Computed values

gaseous (CH2SiH3)2, name: 1,4-disilabutane by ωB97X-D3(BJ) => Hirshfeld charge on each SiH3 group 0.06 e, Hirshfeld charge on each CH2 group -0.06 e